α-cristobalite SiO₂(101) with a surface Cl concentration of 4.9 × 10¹⁴ atoms/cm², etch step (*O)3SiCl + HCl(g) → (*O)2SiCl2 + *OH (HCl breaking the Si-O back bond), periodic slab with a lateral area of 1.63 nm²
functional: rev-vdW-DF2//r²SCAN+rVV10
remark: not checked against measurements
pre-reaction adsorption energy (negative = favorable): -0.17 eV
relative energy of the product (separated reactants = 0): 0.82 eV
reaction energy at the most favourable site found (product relative to separated reactants): 0.20 eV